{"compound": "Hf2GeSiO8", "space_group": "I-4", "system": "Cu in an interstitial position", "method": "the study of a defect (r2SCAN, against HSE06's band edges)", "defect formation enthalpy at mid-gap EF under the growth conditions most favourable to the defect [eV]": 4.25, "E_f(Cu_i) at EF = E_VBM + Eg/2 with μ_Cu at its elemental value [eV]": 4.25}
{"compound": "MgCd2Se2S", "space_group": "Cmc21", "method": "r2SCAN+rVV10", "bulk modulus [GPa]": 56}
{"compound": "Li4MgZr3N6", "space_group": "R-3m", "method": "HSE06", "calculated smallest direct gap [eV]": 3.24, "calculated energy gap including spin-orbit interaction [eV]": 2.45}
{"compound": "BeThO3", "space_group": "Pm-3m", "system": "(210) surface", "method": "r2SCAN", "remark": "may be polar", "surface energy [J m-2]": 1.66}
{"compound": "RbTa3Mo6Si18N36", "space_group": "P-6", "method": "r2SCAN", "shear modulus [GPa]": 46, "E-modulus [GPa]": 114}
{"compound": "barium cerate (121) surface", "space_group": "Imma", "method": "r2SCAN", "surface energy [J m-2]": 0.86}
{"compound": "Pb2InTe2Br", "space_group": "P21/m", "method": "r2SCAN+rVV10", "atomic volume [Å3/atom]": 33.1}
{"compound": "NaNd3SiS7", "space_group": "P63", "system": "(10-10) surface, another cut", "method": "r2SCAN", "surface energy [J m-2]": 0.70}
{"compound": "scheelite-type strontium molybdate", "space_group": "I41/a", "method": "r2SCAN", "calculated smallest direct gap [eV]": 4.16}
{"compound": "Ti3W3Re3Pd (001) surface", "space_group": "P4/mmm", "method": "r2SCAN", "surface energy [J m-2]": 3.05}
{"compound": "MgNiO2", "space_group": "P4/mmm", "method": "HSE06", "ΔHf [eV per atom]": -2.16}
{"compound": "Ca48HfAl17", "space_group": "P-1", "method": "r2SCAN", "ΔHf [eV per atom]": -0.14}
{"compound": "CoVO4", "space_group": "C2/m", "method": "r2SCAN+U", "theoretical density [g/cm3]": 4.54, "signed distance to the hull of all other phases (positive above) [meV/atom]": 38}
{"compound": "Fe2MnSn (111) surface", "space_group": "P4/mmm", "method": "r2SCAN", "E_vac − EF [eV]": 4.43}
{"compound": "Nb4AuC3", "space_group": "P63/mmc", "method": "r2SCAN", "bulk modulus [GPa]": 243}
{"compound": "Cu(N2)(AsF6)", "space_group": "Pna21", "method": "r2SCAN+rVV10", "net magnetization [Bohr magnetons per atom]": 0.00}
{"compound": "SrCaSn2O6", "space_group": "Pmc21", "method": "HSE06", "calculated smallest direct gap [eV]": 4.00}
{"compound": "Zn13VO14", "space_group": "P3", "method": "r2SCAN", "remark": "the magnetic order is undecided", "maximum atomic magnetic moment μ_max [Bohr magnetons]": 1.48, "magnetization [T]": 0.07, "absolute DOS spin polarization at EF [%]": 5, "E(lowest non-FM order) − E(FM) [meV per magnetic atom]": 0.0}
{"compound": "Hf9Re4Co", "space_group": "P63/mmc", "method": "r2SCAN", "shear modulus [GPa]": 74, "E-modulus [GPa]": 194}
{"compound": "perovskite-type rubidium tantalate", "method": "r2SCAN", "remark": "with most of the surface rearranged", "Wulff-shape surface energy Σγ_hkl A_hkl/ΣA_hkl [J m-2]": 0.75, "Wulff area ratio A_{hkl}/A_total for the dominant form [%]": 65, "flatness of the Wulff polyhedron": 1, "elongation of the equilibrium crystal shape": 1, "Wadell sphericity of the Wulff polyhedron": 0.97, "E_form (5 nm NP) [eV per atom]": -2.755}
{"compound": "ZnAl3GeN5", "space_group": "P1", "method": "HSE06", "calculated band-gap energy [eV]": 3.89}
{"compound": "Tc3Al5B", "space_group": "Cmcm", "method": "r2SCAN", "ΔHf [eV per atom]": -0.46}
{"compound": "Mg11Ga18S36", "space_group": "P1", "method": "HSE06", "calculated smallest direct gap [eV]": 3.70, "calculated energy gap including spin-orbit interaction [eV]": 3.67, "theoretical density [g/cm3]": 2.89, "signed distance to the hull of all other phases (positive above) [meV/atom]": 41}
{"compound": "W4NiIr3", "space_group": "Amm2", "method": "r2SCAN", "theoretical density [g/cm3]": 19.67, "signed distance to the hull of all other phases (positive above) [meV/atom]": 37, "cohesive energy [eV per atom]": 7.44, "density of states at the Fermi level [per eV per atom]": 0.51}
{"compound": "GeSb4Te4", "space_group": "P-3m1", "method": "r2SCAN+D4", "shear modulus [GPa]": 24, "E-modulus [GPa]": 57}
{"compound": "SrLaAlGeO6 (111) surface", "space_group": "P4/nmm", "method": "r2SCAN", "ionization potential [eV]": 6.01}
{"compound": "UHf3C4 (001) surface", "space_group": "C2/m", "method": "r2SCAN", "surface energy [J m-2]": 0.96}
{"compound": "LiCuMgSiS4", "space_group": "Pc", "method": "r2SCANh", "calculated band-gap energy [eV]": 3.67}
{"compound": "SnSi2P3", "space_group": "P4/m", "method": "HSE06", "calculated band-gap energy [eV]": 1.64}
{"compound": "Mg2FeIr2", "space_group": "P4/nmm", "method": "r2SCAN", "atomic volume [Å3/atom]": 14.9}
{"compound": "SrHfGeO5", "space_group": "C2/c", "method": "r2SCAN", "atomic volume [Å3/atom]": 14.0}
{"compound": "Mn3Ti2N5", "space_group": "I4/mmm", "method": "r2SCAN", "net magnetization [Bohr magnetons per atom]": 0.00}